{"compound": "sapphire (Al₂O₃)", "system": "Ti_Al–Hᵢ center", "method": "HSE06 hybrid DFT", "E_bind (positive means attraction) for Fermi energy at the valence band edge [eV]": -0.40, "E_bind (positive means attraction) for Fermi energy at mid-gap [eV]": 0.11, "E_bind (positive means attraction) for Fermi energy at the conduction band edge [eV]": 0.45, "E_bind (positive means attraction) for neutral defects [eV]": 2.01}
{"compound": "InGaZnO₄", "space_group": "#10", "system": "Sn_Ga–W_In center, ordered alloy structure", "method": "HSE06 hybrid DFT", "remark": "Sn_Ga–W_In(+3) can rearrange into a lower defect", "E_bind (positive means attraction) for (Sn_Ga–W_In)³⁺ from Sn_Ga¹⁺ + W_In²⁺ [eV]": -0.55}
{"compound": "wurtzite GaN", "space_group": "P63mc", "system": "F on N's site next to O on N's site", "method": "r2SCAN meta-GGA", "E_bind (positive means attraction) for (F_N–O_N)³⁺ from F_N²⁺ + O_N¹⁺ [eV]": -0.88, "E_bind (positive means attraction) for (F_N–O_N)¹⁺ from F_N⁰ + O_N¹⁺ [eV]": 0.41}
{"compound": "cubic In₂O₃", "system": "Al_In–Zn_In center", "method": "HSE06 hybrid DFT", "E_bind (positive means attraction) for Fermi energy at mid-gap [eV]": 0.01, "E_bind (positive means attraction) for Fermi energy at the conduction band edge [eV]": 0.01, "E_bind (positive means attraction) for neutral defects [eV]": 0.29}
{"compound": "alpha-quartz SiO2", "space_group": "P3221", "system": "Hf on Si's site next to a vacancy of O", "method": "HSE06 hybrid DFT", "E_bind (positive means attraction) for Fermi energy at mid-gap [eV]": 0.06, "E_bind (positive means attraction) for Fermi energy at the conduction band edge [eV]": 0.74, "E_bind (positive means attraction) for neutral defects [eV]": 0.06}
{"compound": "wurtzite AlN", "space_group": "#186", "system": "Hf_Al–Zr_Al center", "method": "r2SCAN meta-GGA", "E_bind (positive means attraction) for (Hf_Al–Zr_Al)²⁺ from Hf_Al¹⁺ + Zr_Al¹⁺ [eV]": -0.55, "E_bind (positive means attraction) for (Hf_Al–Zr_Al)¹⁺ from Hf_Al¹⁺ + Zr_Al⁰ [eV]": 0.56, "E_bind (positive means attraction) for (Hf_Al–Zr_Al)⁰ from Hf_Al⁰ + Zr_Al⁰ [eV]": 1.30, "E_bind (positive means attraction) for (Hf_Al–Zr_Al)¹⁻ from Hf_Al⁰ + Zr_Al¹⁻ [eV]": 1.58}
{"compound": "CaF₂", "space_group": "#225", "system": "La_Ca–Fᵢ center", "method": "HSE06 hybrid DFT", "E_bind (positive means attraction) for Fermi energy at mid-gap [eV]": 0.89, "E_bind (positive means attraction) for neutral defects [eV]": 7.52}
{"compound": "bixbyite Y₂O₃", "system": "Ge_Y–Oᵢ center", "method": "PBE0", "E_bind (positive means attraction) for (Ge_Y–Oᵢ)²⁺ from Ge_Y¹⁺ + Oᵢ¹⁺ [eV]": 0.38, "E_bind (positive means attraction) for (Ge_Y–Oᵢ)¹⁺ from Ge_Y¹⁺ + Oᵢ⁰ [eV]": 0.50, "E_bind (positive means attraction) for (Ge_Y–Oᵢ)³⁻ from Ge_Y¹⁻ + Oᵢ²⁻ [eV]": -0.20}
{"compound": "monoclinic HfO₂", "space_group": "#14", "system": "S_O–Liᵢ center", "method": "HSE06 hybrid DFT", "remark": "S_O–Li_i(+5) may not be converged; a level of S_O–Li_i may be missing", "E_bind (positive means attraction) for (S_O–Liᵢ)⁵⁺ from S_O⁴⁺ + Liᵢ¹⁺ [eV]": -0.52}
{"compound": "hexagonal BN", "system": "Be_B–Vac_B center", "method": "r2SCAN meta-GGA", "remark": "Be_B–v_B(0) can rearrange into a lower defect; Be_B–v_B(0) has rearranged away from the named sites; Be_B–v_B can rearrange into a lower defect; v_B can rearrange into a lower defect", "E_bind (positive means attraction) for (Be_B–Vac_B)⁰ from Be_B⁰ + Vac_B⁰ [eV]": 1.87}
{"compound": "c-Si", "system": "Al_Si–Oᵢ center", "method": "r2SCAN meta-GGA", "E_bind (positive means attraction) for (Al_Si–Oᵢ)¹⁻ from Al_Si¹⁻ + Oᵢ⁰ [eV]": 0.08}
{"compound": "3C-SiC", "system": "B_Si–N_C center", "method": "HSE06 hybrid DFT", "E_bind (positive means attraction) for Fermi energy at the valence band edge [eV]": 0.47, "E_bind (positive means attraction) for Fermi energy at mid-gap [eV]": 0.87, "E_bind (positive means attraction) for Fermi energy at the conduction band edge [eV]": 0.87, "E_bind (positive means attraction) for neutral defects [eV]": 2.70}
{"compound": "hexagonal La₂O₃", "space_group": "#164", "system": "N_O–Vac_O center", "method": "r2SCAN meta-GGA", "remark": "a level of N_O–v_O may be missing", "E_bind (positive means attraction) for (N_O–Vac_O)²⁺ from N_O⁰ + Vac_O²⁺ [eV]": 0.00, "E_bind (positive means attraction) for (N_O–Vac_O)¹⁺ from N_O¹⁻ + Vac_O²⁺ [eV]": 0.30, "E_bind (positive means attraction) for (N_O–Vac_O)⁰ from N_O¹⁻ + Vac_O¹⁺ [eV]": 0.17, "E_bind (positive means attraction) for (N_O–Vac_O)¹⁻ from N_O¹⁻ + Vac_O⁰ [eV]": 0.00, "E_bind (positive means attraction) for (N_O–Vac_O)³⁻ from N_O¹⁻ + Vac_O²⁻ [eV]": -0.25}
{"compound": "β-Ga2O3", "space_group": "C2/m", "system": "Ti on Ga's site next to interstitial O", "method": "PBE0", "E_bind (positive means attraction) for (Ti_Ga–Oᵢ)²⁺ from Ti_Ga¹⁺ + Oᵢ¹⁺ [eV]": -0.50, "E_bind (positive means attraction) for (Ti_Ga–Oᵢ)¹⁺ from Ti_Ga¹⁺ + Oᵢ⁰ [eV]": 0.24, "E_bind (positive means attraction) for (Ti_Ga–Oᵢ)¹⁻ from Ti_Ga¹⁺ + Oᵢ²⁻ [eV]": 1.95}
{"compound": "2H-MoS₂", "system": "Vac_Mo–Hᵢ center", "method": "r2SCAN meta-GGA", "remark": "v_Mo–H_i(-3) may not be converged", "E_bind (positive means attraction) for (Vac_Mo–Hᵢ)³⁻ from Vac_Mo²⁻ + Hᵢ¹⁻ [eV]": 1.79}
{"compound": "cuprite (Cu₂O)", "system": "Mg_Cu–Hᵢ center", "method": "HSE06 hybrid DFT", "remark": "the host may rearrange around Mg_Cu–H_i(+1)", "E_bind (positive means attraction) for (Mg_Cu–Hᵢ)¹⁺ from Mg_Cu¹⁺ + Hᵢ⁰ [eV]": 0.70}
{"compound": "HfZrO₄", "space_group": "#7", "system": "Al_Zr–Al_Zr center, ordered alloy structure", "method": "PBE0", "remark": "the host may rearrange around Al_Zr–Al_Zr(0)", "E_bind (positive means attraction) for (Al_Zr–Al_Zr)⁰ from Al_Zr⁰ + Al_Zr⁰ [eV]": 1.40}
{"compound": "monoclinic ZrO2", "space_group": "P21/c", "system": "F on O's site next to Nb on Zr's site", "method": "HSE06 hybrid DFT", "E_bind (positive means attraction) for Fermi level at the host's own trapped hole's level [eV]": -0.30, "E_bind (positive means attraction) for Fermi energy at mid-gap [eV]": -0.30, "E_bind (positive means attraction) for Fermi energy at the conduction band edge [eV]": 0.23, "E_bind (positive means attraction) for neutral defects [eV]": 1.00}
{"compound": "anatase (TiO₂)", "system": "Vac_O–Vac_Ti center", "method": "HSE06 hybrid DFT", "remark": "the host may rearrange around v_O–v_Ti(+2); a lower state of v_O–v_Ti(+2) may be missing; the host may rearrange around v_Ti(0)", "E_bind (positive means attraction) for Fermi level at the host's own trapped hole's level [eV]": 0.25}
{"compound": "2H-WS₂", "space_group": "#194", "system": "O_S–Vac_W center", "method": "HSE06 hybrid DFT", "remark": "O_S–v_W(-3) may not be converged; v_W(-3) may not be converged", "E_bind (positive means attraction) for (O_S–Vac_W)³⁻ from O_S⁰ + Vac_W³⁻ [eV]": 0.54}
{"compound": "cubic GaAs", "system": "C_As–Vac_Ga center", "method": "HSE06 hybrid DFT", "remark": "C_As–v_Ga can rearrange into a lower defect; v_Ga can rearrange into a lower defect", "E_bind (positive means attraction) for Fermi energy at mid-gap [eV]": -0.51, "E_bind (positive means attraction) for Fermi energy at the conduction band edge [eV]": -1.17}
{"compound": "2H-WSe2", "space_group": "P63/mmc", "system": "vacancy of W next to interstitial H", "method": "r2SCAN meta-GGA", "E_bind (positive means attraction) for (Vac_W–Hᵢ)¹⁺ from Vac_W⁰ + Hᵢ¹⁺ [eV]": 0.49, "E_bind (positive means attraction) for (Vac_W–Hᵢ)⁰ from Vac_W¹⁻ + Hᵢ¹⁺ [eV]": 0.96, "E_bind (positive means attraction) for (Vac_W–Hᵢ)¹⁻ from Vac_W²⁻ + Hᵢ¹⁺ [eV]": 1.48, "E_bind (positive means attraction) for (Vac_W–Hᵢ)²⁻ from Vac_W²⁻ + Hᵢ⁰ [eV]": 1.68}
{"compound": "β-Si3N4", "space_group": "P63/m", "system": "C on Si's site next to Hf on Si's site", "method": "HSE06 hybrid DFT", "E_bind (positive means attraction) for (C_Si–Hf_Si)¹⁺ from C_Si¹⁺ + Hf_Si⁰ [eV]": 1.05, "E_bind (positive means attraction) for (C_Si–Hf_Si)⁰ from C_Si⁰ + Hf_Si⁰ [eV]": 0.78, "E_bind (positive means attraction) for (C_Si–Hf_Si)¹⁻ from C_Si¹⁻ + Hf_Si⁰ [eV]": 1.59, "E_bind (positive means attraction) for (C_Si–Hf_Si)²⁻ from C_Si²⁻ + Hf_Si⁰ [eV]": 1.88, "E_bind (positive means attraction) for (C_Si–Hf_Si)³⁻ from C_Si²⁻ + Hf_Si¹⁻ [eV]": 1.93}
{"compound": "diamond-cubic Ge", "system": "Si_Ge–Si_Ge center", "method": "HSE06 hybrid DFT", "E_bind (positive means attraction) for Fermi energy at the valence band edge [eV]": 0.00, "E_bind (positive means attraction) for Fermi energy at mid-gap [eV]": 0.00, "E_bind (positive means attraction) for Fermi energy at the conduction band edge [eV]": 0.00, "E_bind (positive means attraction) for neutral defects [eV]": 0.00}
{"compound": "bixbyite Sc₂O₃", "system": "N_O–Zr_Sc center", "method": "PBE0", "E_bind (positive means attraction) for (N_O–Zr_Sc)³⁺ from N_O²⁺ + Zr_Sc¹⁺ [eV]": -0.66, "E_bind (positive means attraction) for (N_O–Zr_Sc)²⁺ from N_O¹⁺ + Zr_Sc¹⁺ [eV]": -0.21, "E_bind (positive means attraction) for (N_O–Zr_Sc)¹⁺ from N_O⁰ + Zr_Sc¹⁺ [eV]": 0.08, "E_bind (positive means attraction) for (N_O–Zr_Sc)⁰ from N_O¹⁻ + Zr_Sc¹⁺ [eV]": 0.64, "E_bind (positive means attraction) for (N_O–Zr_Sc)²⁻ from N_O¹⁻ + Zr_Sc¹⁻ [eV]": 0.10}